Computed values

[GGA-PBEsol] InSbSeTe2, isolated sheet: formation energy from the elements = -0.23 eV atom⁻¹
[vdW-DF-cx] Ti6C5N [P-3m1] (remark: doubtful: it includes the strain energy of another functional's geometry): formation energy from the elements = -1.23 eV atom⁻¹